{"compound": "2H-SiC", "method": "HSE06@PBE", "theoretical band gap [eV]": 3.20, "experiment": "band gap = 3.2 eV (2H)"}
{"compound": "orthorhombic Ag5Cl3Br2", "space_group": "Immm", "method": "HSE06@PBE", "theoretical band gap [eV]": 2.13}